hybrid DFT (HSE06) predicts that OsGa3 [P4_2/mnm, No. 136] has a calculated bandgap energy of 1.13 eV.